First-principles data

| formula | symmetry | case | functional | remark | result |
|---|---|---|---|---|---|
| sodium tetrachloroindate | I-4, #82 | - | DFT-PBEsol | doubtful: two programs disagree under PBEsol | volume 33.9 Å³/atom |
| Zr4Ta2C3 | P3m1, #156 | - | DFT-PBEsol | - | lowest optical phonon at the zone centre (negative if imaginary) -58.87 cm⁻¹ |
| La2Rh3Au | R-3m | - | MACE-MPA-0 (machine-learned potential) | - | volume 19.8 Å³/atom |
| BiGaMg2O6 | R3, #146 | (10-10) plane strained biaxially by -1.5% | DFT (r2SCAN) | - | energy relative to the unstrained cell 4.694 meV/atom; mean in-plane stress, positive in tension -4.649 GPa |
| ordered In0.75Al0.25As0.25Sb0.75 | Amm2, #38 | - | PET-MAD-S 1.6 (machine-learned potential) | without LO-TO splitting | top optical phonon 309 cm-1 |
| CuAgIn2S4 | I-4 | - | WC | - | volume 22.3 Å³/atom |
| ordered Ta0.75Nb0.25CoSi | P-43m, #215 | - | GAM | - | energy of formation -0.38 eV/atom |
| Pd3Sc2Mg | P4/mmm, #123 | P = 5 GPa | DFT-PBEsol | doubtful | density of states within about 0.2 eV of the Fermi level 0.479 states/eV per atom |
| Cr3Si | Pm-3n | - | DFT (r2SCAN) | - | density of states within about 0.2 eV of the Fermi level 0.649 states/eV per atom |
| ordered K0.5Rb0.5TlO | Cm, #8 | - | DFT (r2SCAN) | - | static permittivity 9.6 |
| Zn3Be2S3Te2 | R3m, #160 | - | hybrid DFT (HSE06) | - | energy of formation -0.73 eV/atom |
| Ta2W5Nb | I4/mmm, #139 | - | r2SCAN+SOC | - | energy of formation -0.08 eV/atom |
| BiLa6PSe4 | C2/m, #12 | - | r2SCAN+D4 | doubtful: it includes the strain energy of another functional's geometry | energy of formation -2.04 eV/atom |
| InAlCdO4 | Imma, #74 | - | hybrid DFT (HSE06) | - | calculated band gap 3.09 eV |
| Ca6SeSTe4 | C2/m, #12 | in the unit cell of Sr6SeSTe4 | DFT (r2SCAN) | without LO-TO splitting | top optical phonon 209 cm-1 |
| ordered W0.5Mo0.5Si2C3 | P3m1, #156 | - | DFT-PBEsol | - | energy of formation 0.12 eV/atom |
| GaTaSCl4 | C2, #5 | - | rVV10 | - | energy of formation -1.28 eV/atom |
| GaPOS3 | P1, #1 | [001] axis strained uniaxially by -1.2% | GW (G₀W₀@HSE06) | - | calculated smallest direct gap 5.266 eV |
| ordered RbAuSe1.5S0.5 | Amm2, #38 | - | DFT (LDA) | - | calculated band gap 0.82 eV |
| Bi2CeAg3 | P-3m1, #164 | - | hybrid DFT (HSE06) | - | volume 25.0 Å³/atom |
| ordered Mg0.25Hg0.375Zn0.375Te | P3m1, #156 | - | hybrid DFT (HSE06) | - | energy of formation -0.58 eV/atom |
| Ga2NiFe5 | I4/mmm, #139 | (100) plane strained biaxially by -3% | CHGNet 0.3.0 (machine-learned potential) | - | volume 11.5 Å³/atom |
| ordered CdSnS0.5Se1.5 | P3m1, #156 | - | DFT-PBEsol | doubtful | mean electronic relative permittivity 9.752; long-wavelength refractive index (mean over directions) 3.123 |
| Sc2MgGeO6 | P-3m1, #164 | (0001) plane strained biaxially by -0.8% | LDA+SOC | without LO-TO splitting | top optical phonon 819 cm-1 |